Calculated properties

Crystal & Space group & Theory & Result \\
\hline
CsLiThSe$_{3}$ & Cmcm, #63 & r2SCAN+rVV10 & m$_{h}$* (∥ a) 1.4 m₀; m*$_{h}$,∥c 1.9 m₀; m$_{h}$* (∥ b) 2.0 m₀ \\
In$_{3}$NpCl$_{7}$ & Cm, #8 & r2SCAN+rVV10 & hole eff. mass (3° from c) 0.70 m₀; m$_{h}$* (∥ b) 1.1 m₀; m$_{h}$* (3° from a*) 2.7 m₀ \\
La$_{2}$MnO$_{6}$ & C2/c, #15 & r2SCAN+U & hole effective mass at 8 degrees from the direction perpendicular to the ab plane 2.2 m₀; m* of holes at 8° from the a-axis 2.5 m₀; m$_{h}$* (∥ b) 13 m₀ \\
CsCrF$_{6}$ & R$\bar{3}$m, #166 & r2SCAN+U & m*$_{h}$,∥c 7.0 m₀ \\
C$_{18}$H$_{16}$BNO$_{4}$ & Cc, #9 & r2SCAN+rVV10 & hole effective mass along [10$\bar{1}$] 21 m₀ \\
PbFCl-type CaBrF & - & r2SCAN+rVV10 & valence-band hole effective mass within the ab plane 4.5 m₀; m*$_{h}$,∥c 2.8 m₀ \\
Cs$_{2}$AlPu$_{3}$O$_{12}$ & R$\bar{3}$m, #166 & DFT (r2SCAN) & valence-band hole effective mass within the ab plane 31 m₀ \\
BaYFe2O5 & P4/mmm & r2SCAN+U & valence-band hole effective mass within the ab plane 4.9 m₀; m*$_{h}$,∥c 0.70 m₀ \\